DFT results

PbS3 (P21/m, no. 11)
functional: r2SCAN+rVV10
mean Bader effective charge Q_B of Pb: 0.99 e
mean Bader effective charge Q_B of S: -0.33 e

Ir2Co (Immm, no. 71)
functional: r2SCAN
saturation magnetic polarisation J_s: 0.48 T
P(E_F): 1 %